Calculated properties

compound  system  method  remark  result
Si-N bond scission by aqueous H3PO4 in Si(OH)3-NHSiF3 (a model cluster for Si3N4)  associative attack at 1 molar etchant, with 3 more water molecules included explicitly  ωB97M-V/C-PCM//B3LYP-D4  this method missed its lab check  Gibbs energy of the reactant complex relative to the separated reactants (25 °C) 12.4 kJ/mol; Gibbs energy of the first transition state relative to the separated reactants (Si-O forms, 25 °C) 39.7 kJ/mol; Gibbs energy of the first intermediate relative to the separated reactants (adduct, 25 °C) 29.3 kJ/mol; Gibbs energy of the second transition state relative to the separated reactants (H transfer, 25 °C) 55.0 kJ/mol; Gibbs energy of the second intermediate relative to the separated reactants (adduct, 25 °C) 34.9 kJ/mol; Gibbs energy of the third transition state relative to the separated reactants (H transfer, 25 °C) 74.2 kJ/mol
F⁻-mediated aqueous Si–N bond hydrolysis in the SiF3-N(SiH3)2 cluster model of SiN_x  associative attack at 1 molar etchant, with 3 more water molecules included explicitly  ωB97M-V/SMD//B3LYP-D4  this method missed its lab check  Gibbs energy of the reactant complex relative to the separated reactants (25 °C) 35.7 kJ/mol; Gibbs energy of the first intermediate relative to the separated reactants (adduct, 25 °C) -35.2 kJ/mol; Gibbs energy of the second transition state relative to the separated reactants (Si-O forms, 25 °C) -17.5 kJ/mol; Gibbs energy of the second intermediate relative to the separated reactants (adduct, 25 °C) -24.9 kJ/mol; Gibbs energy of the third intermediate relative to the separated reactants (adduct, 25 °C) 18.7 kJ/mol; Gibbs energy of the fourth transition state relative to the separated reactants (Si-F breaks and H transfer, 25 °C) 28.6 kJ/mol